freestanding Hf0.5Zr0.5O2 membrane with (100) faces and 6 cation layers, derived from the antipolar orthorhombic Pbca polymorph, indexed on a 10.0 × 5.2 × 5.1 Å cell, Hf and Zr in alternate planes, with 1 × (O replaced by 2 F) on each face per 27 Å² cell
functional: r2SCAN+rVV10
remark: not checked against measurements
in-plane surface stress τ in the direction of the 5.06 Å cell vector (positive in tension): -1.26 N/m
surface stress σs perpendicular to the 5.06 Å cell vector (negative if compressive): 0.71 N/m
surface shear stress magnitude along the 5.06 Å cell vector: 0.00 N/m